DFT results

DFT-r2SCAN gives Y4Co3Ga16 [P4/mmm] a 4d orbital population per Y atom (occupied states) of 2.4, an Y 4d-band center vs. EF (occupied states) of -2.87 eV, a 3d orbital population per Co atom (occupied states) of 8.0, a Co 3d-band center vs. EF (occupied states) of -1.70 eV, a 4s orbital population per Ga atom (occupied states) of 1.1 and a Ga 4s-band center vs. EF (occupied states) of -6.55 eV.